a-GaZnO (Ga:Zn = 1:2), O atom (bonded to 1 Ga and 3 Zn; 3.31 Å from the defect) at interstitial H (charge -1; as a hydroxyl; nearest metals Zn at 2.3 Å, Zn at 2.4 Å, Zn at 2.4 Å, Zn at 2.7 Å and Ga at 2.9 Å); HSE06 on r2SCAN geometries (remark: such values missed their lab check; a learned potential made the glass; it may ionize in a larger cell; metals trap two of the electrons, and in HSE06 such forms are almost never as stable as charge +1; includes a lasting rearrangement of the glass); ¹⁷O quadrupole coupling constant (C_Q) -1.41 MHz
CuAl2 (I4/mcm, tetragonal), randomly distributed Zn_Al substitutional defects, 9% of Al sites, equivalent to 6.2 per 100 total lattice sites; DFT (PBEsol); D_calc 4.80 g/cm³; volume dilatation referred to a perfect lattice of as many sites (uncertain by no less than 0.5 percentage points) -0.7 %